Calculated properties

optB88-vdW run on B3Sb2P (Cmc2_1) finished: energy relative to the composition-weighted average of BP and BSb in their P63mc forms = 46.64 meV per atom